With r2SCAN with semicore states, we obtain for a Zn atom (bonded to 4 O at 1.86 to 2.12 Å) in amorphous InGaZnO4 (defect-free, quenched sample 1) (remark: such values missed their lab check; a learned potential made the glass) a ⁶⁷Zn quadrupolar coupling constant C_Q of -26.9 MHz.